Simulation summary

AgC4N3 in Ima2, #46, nanosheet, layer number N = 1
functional: r2SCAN+D3(BJ)
electron affinity: 2.25 eV

(100) SrTcO3 surface in C2/m, #12, thickness t = 6.1 Å
functional: r2SCAN
electron affinity: 2.46 eV

(110) KAg3Te2 surface in C2/m, #12, thickness t = 13.0 Å
functional: r2SCAN
electron affinity: 3.22 eV

(11-20) MgCd3STe3 surface in P3m1, #156, thickness t = 8.9 Å
functional: mBEEF
electron affinity: 3.66 eV

(010) InGaAsSb surface in Cm, #8, thickness t = 4.3 Å
functional: HSE06
electron affinity: 3.51 eV

YSeF in P4/nmm, (101) surface, 10.1 Å film
functional: PBEsol
electron affinity: 3.30 eV

BiAlO3, slab cut parallel to the (100) plane, about 8 Å thick, orientation given in the ordered crystal's axes, with lanthanum in place of the outermost bismuth
functional: HSEsol
electron affinity: 2.48 eV

AsP5 in Cm, #8, nanosheet, thickness of 2 layers
functional: LDA
remark: doubtful
electron affinity: 4.59 eV